* TiMoN (I41md): MACE-MPA-0 (machine-learned potential) bulk elastic modulus 235 GPa
* Ir2CuO6 (P42/mnm, #136): PBEsol bulk elastic modulus 242 GPa
* Ir6CoGa5 (Immm, #71): MACE-MPA-0 (machine-learned potential) bulk elastic modulus 243 GPa
* Sr2GaGeN (P21/m, #11): SOGGA11 bulk elastic modulus 41 GPa
* ZrIBr (Cm, #8): r2SCAN+D3(BJ) bulk elastic modulus 25 GPa
* TiTaIr2 (P4/mmm): PET-OMat-S (machine-learned potential) bulk elastic modulus 241 GPa
* NbW3Mo2 (Imma, #74): SevenNet-l3i5 (machine-learned potential) bulk elastic modulus 268 GPa
* Ta3Nb4N7 (P3m1, #156): MACE-MPA-0 (machine-learned potential) bulk elastic modulus 404 GPa